Hf on Zr's site next to La on Zr's site in monoclinic ZrO2 (space group P21/c) (charge 0, spin 1/2, about C1 symmetry, nucleus: Hf with 7 O at 2.02 to 2.50 Å, part of the defect, 2.04 Å from the atom with the most spin) was studied in HSE06 (remark: a lower, rearranged state exists; the isotropic part lacks core polarization), where its ¹⁷⁷Hf isotropic hyperfine parameter a_iso equals -22.0 MHz and its ¹⁷⁷Hf dipolar HFC A_dip (A∥ = A_iso + 2A_dip) equals -0.90 MHz.
The Y-Ta pair (YHf–TaHf) in ferroelectric orthorhombic hafnium dioxide (charge +1, spin 1/2, about C1 symmetry, nucleus: Hf with 7 O at 2.03 to 2.28 Å, 4.53 Å from the atom with the most spin) was studied in r2SCAN on HSE06 geometries (remark: the electron may be partly the host's own; the isotropic part lacks core polarization), where its ¹⁷⁷Hf isotropic hyperfine parameter a_iso equals 1.23 MHz and its ¹⁷⁷Hf dipolar HFC A_dip (A∥ = A_iso + 2A_dip) equals 2.04 MHz.
Hf on Si's site next to Si on N's site in beta-Si3N4 (space group P63/m) (charge 0, spin 1/2, on the N site with 3 Si at a mean 1.74 Å, about C1 symmetry, nucleus: Hf with 4 N at 2.02 to 2.83 Å, part of the defect, 2.68 Å from the atom with the most spin) was studied in HSE06 (remark: the isotropic part lacks core polarization), where its ¹⁷⁷Hf isotropic hyperfine parameter a_iso equals 2.62 MHz and its ¹⁷⁷Hf dipolar HFC A_dip (A∥ = A_iso + 2A_dip) equals 12.6 MHz.
Within DD-PBE0 on HSE06 geometries, Sc on Hf's site next to Ta on Hf's site in HfZrO4 (space group Pc) (polar orthorhombic phase, Hf and Zr in alternate (001) planes, charge -1, spin 1/2, about C1 symmetry, nucleus: Hf with 7 O at 2.04 to 2.27 Å, 3.79 Å from the atom with the most spin) (remark: hardly checked against measurements for such a metal; the isotropic part lacks core polarization) is found to have a ¹⁷⁷Hf isotropic hyperfine parameter a_iso of 2.22 MHz and a ¹⁷⁷Hf dipolar HFC A_dip (A∥ = A_iso + 2A_dip) of 0.36 MHz.
Within HSE06, the N-Al pair (NO–AlSi) in hafnium orthosilicate (space group I41/amd, No. 141) (charge +3, spin 1/2, about C1 symmetry, nucleus: Hf with 8 O at 2.00 to 2.41 Å, 3.29 Å from the atom with the most spin) (remark: the isotropic part lacks core polarization) is found to have a ¹⁷⁷Hf isotropic hyperfine parameter a_iso of 21.3 MHz and a ¹⁷⁷Hf dipolar HFC A_dip (A∥ = A_iso + 2A_dip) of 3.00 MHz.
The Hf-Fe pair (HfGa–FeGa) in β-gallia (space group C2/m, No. 12) (charge +1, spin 5/2, on the Ga site with 6 O at a mean 2.00 Å and the Ga site with 6 O at a mean 2.00 Å, about C1 symmetry, nucleus: Hf with 6 O at 2.01 to 2.15 Å, part of the defect, 3.13 Å from the atom with the most spin) was studied in PBEsol on HSE06 geometries (remark: hardly checked against measurements for such a metal; the isotropic part lacks core polarization), where its ¹⁷⁷Hf isotropic hyperfine parameter a_iso equals 2.55 MHz and its ¹⁷⁷Hf dipolar HFC A_dip (A∥ = A_iso + 2A_dip) equals 0.18 MHz.